First-principles data

Crystal	Method	Result
B for Si in plane 4 (site 1, with 1 Ge and 3 Si as neighbours) at a contact of amorphous Ti0.33(Si,Ge)0.67 on Si0.5Ge0.5, sample 4	r2SCAN (VASP, relaxed)	segregation energy relative to the bulk -0.304 eV; electron Schottky barrier shift ΔφBn 0.695 eV; ΔV on dopant incorporation -10.6 Å3
substitutional Sb on Si site 1 of plane 5, with 4 Si nearest neighbors, in sample 14 of an amorphous Ti0.50Si0.50 contact to Si	HSE06 + SOC	segregation energy relative to the bulk -0.186 eV; electron Schottky barrier shift ΔφBn -0.810 eV